Formula & System & Method & Remark & Vacuum work function [eV] \\
\hline
NbV2Ga2 & (001) thin film, thickness ≈ 10 Å, indexed as {110} in the underlying tetragonal cell, Ta substituted for the outermost V & HSE12s & doubtful: the cells may be in different spin or electronic states, so their differences needn't come from the stated change & 3.6 \\